DFT results

We ran MACE-MPA-0 (machine-learned potential) on tetragonal GdLiAl3 [I4mm] and found that its lowest ω_opt(Γ) (< 0 if imaginary) is 111.2 1/cm.
We ran r2SCAN on tetragonal HfZr3O8 [I-42m] (at 6 GPa) and found that its lowest ω_opt(Γ) (< 0 if imaginary) is 98.53 1/cm.
We ran r2SCAN on cubic Ag4OS [P-43m] and found that its lowest ω_opt(Γ) (< 0 if imaginary) is 23.06 1/cm.
We ran PBE+D3(BJ) on trigonal AgSbBr4 [P3m1] and found that its lowest ω_opt(Γ) (< 0 if imaginary) is 21.38 1/cm.
We ran LDA on hexagonal GaN [P6_3/mmc] and found that its lowest ω_opt(Γ) (< 0 if imaginary) is -27.81 1/cm.
We ran PET-OMat-S (machine-learned potential) on tetragonal Au3Ag2 [P4/mmm] and found that its lowest ω_opt(Γ) (< 0 if imaginary) is 35.67 1/cm.
We ran PBEsol on wurtzite AlSb [P63mc] (-0.75% biaxial strain in the (10-10) plane) and found that its lowest ω_opt(Γ) (< 0 if imaginary) is 41.72 1/cm.
When a sheet of GeTe is calculated with LDA, the lowest ω_opt(Γ) (< 0 if imaginary) is 23.02 1/cm.